Calculated properties

[HSE06] Zr₆PdSe₂, (10-10) slab, about 13 Å thick (on the ordered crystal's own axes): DOS near EF (about ±0.2 eV) = 0.685 states/eV per atom